Calculated properties

MS0 run on Pd2Au4In5Sn3 (P1) finished: DOS within ~0.4 eV of EF = 0.347 states/eV per atom
OFR2 run on B1 ZrC, molybdenum substitutional on zirconium, sublattice concentration 1/16 finished: DOS within ~0.4 eV of EF = 0.233 states/eV per atom
HSE03 run on Hf6CuZn5 (C2/m) finished: DOS within ~0.4 eV of EF = 0.525 states/eV per atom
DFT (PBEsol) run on MgNi2O4 (magnesium nickel oxide) (I41/amd), gallium substitutional on magnesium, sublattice concentration 1/4 finished: DOS within ~0.4 eV of EF = 0.494 states/eV per atom, near-EF spin polarization = 90.98 %, total spin moment ms of the cell = 8.999 μB, largest local magnetic moment (spin contribution) = 0.868 μB
HISS run on Sr5As3 (P63/mcm) finished: DOS within ~0.4 eV of EF = 0.206 states/eV per atom
SCAN+rVV10 run on Ti4CSb2P (P-3m1) finished: DOS within ~0.4 eV of EF = 0.596 states/eV per atom
DFT (PBEsol) run on Sr-Zn-Sn compound Sr2Zn5Sn3 (P4mm) finished: DOS within ~0.4 eV of EF = 0.279 states/eV per atom
WC run on Zr-Zn-In-Al compound ZrZnInAl (Pmmm), silver substitutional on indium, sublattice concentration 1/8 finished: DOS within ~0.4 eV of EF = 0.289 states/eV per atom
OFR2 run on hP16-WB3 (P63/mmc), neutral W interstitial, 48-atom cell finished: DOS within ~0.4 eV of EF = 0.232 states/eV per atom
DFT (PBEsol) run on SiC (Imm2), neutral carbon-site vacancy (site 2 of 3), 30 atoms/cell finished: DOS within ~0.4 eV of EF = 0.157 states/eV per atom
DFT (PBEsol) run on Y-Sc-Pt compound YScPt2 (Fm-3m) finished: DOS within ~0.4 eV of EF = 0.609 states/eV per atom
DFT (PBEsol) run on Zr3Ti3GaSb2 (zirconium titanium gallium antimonide) (P-62m) finished: DOS within ~0.4 eV of EF = 0.599 states/eV per atom, GH = 67.45 GPa, aggregate Young's modulus Y (VRH) = 172.0 GPa, elastic constant C11 = 218.0 GPa, elastic constant C12 = 82.61 GPa, elastic constant C13 = 95.57 GPa
EV93 run on GeSi6C (Pmm2) finished: DOS within ~0.4 eV of EF = 0.057 states/eV per atom
DFT (r2SCAN) run on Hf-Ti-Mn-Pd compound Hf6TiMnPd4 (I4mm) (remark: not the ground state; doubtful) finished: DOS within ~0.4 eV of EF = 0.706 states/eV per atom, near-EF spin polarization = 6.90 %, largest local magnetic moment (spin contribution) = 3.989 μB, ΔH_mix relative to Hf3TiPd2 (P4mm) and Hf3MnPd2 (P4mm) = 29.47 meV per atom
DFT (r2SCAN) run on Y-Cu-Al compound YCu2Al3 (P6/mmm), hafnium substitutional on yttrium, sublattice concentration 1/6 finished: DOS within ~0.4 eV of EF = 0.266 states/eV per atom
DFT (PBEsol) run on BaPr2ZnO5 (barium praseodymium zinc oxide) (I4/mcm), rubidium substitutional on barium, sublattice concentration 1/4 finished: DOS within ~0.4 eV of EF = 1.145 states/eV per atom, near-EF spin polarization = 99.97 %, total spin moment ms of the cell = 15 μB, largest local magnetic moment (spin contribution) = 1.762 μB
HISS run on Sc-Mo-Cr compound Sc2MoCr (P4mm) finished: DOS within ~0.4 eV of EF = 0.539 states/eV per atom
DFT (r2SCAN) run on Ag-Cu compound Ag2Cu3 (P4/nmm), magnesium substitutional on silver (13-fold site), sublattice concentration 1/16 finished: DOS within ~0.4 eV of EF = 0.285 states/eV per atom
DFT (PBEsol) run on Ti-Ag-Al compound Ti5AgAl4 (P4/mmm) finished: DOS within ~0.4 eV of EF = 0.915 states/eV per atom
r²SCAN+SOC run on Pt-Ag compound PtAg3 (Pm-3m), aluminum substitutional on silver, sublattice concentration 1/24 finished: DOS within ~0.4 eV of EF = 0.260 states/eV per atom
hybrid DFT (HSE06) run on Zr4AlN2 (zirconium aluminum nitride) (Cmcm), oxygen substitutional on nitrogen, sublattice concentration 1/8 finished: DOS within ~0.4 eV of EF = 0.343 states/eV per atom
DFT (r2SCAN) run on Y-Ir-Pd compound Y3Ir2Pd (Cmmm), neutral antisite palladium on the yttrium sublattice (8-fold site), 24 atoms/cell finished: DOS within ~0.4 eV of EF = 0.440 states/eV per atom
SCAN run on δ-AuSn (P63/mmc), gallium substitutional on gold, doped with 25% gallium finished: DOS within ~0.4 eV of EF = 0.369 states/eV per atom
DFT (PBEsol) run on La-Au-Ga compound La2AuGa7 (P-4m2), neutral antisite gallium on the lanthanum sublattice, 30 atoms/cell finished: DOS within ~0.4 eV of EF = 0.319 states/eV per atom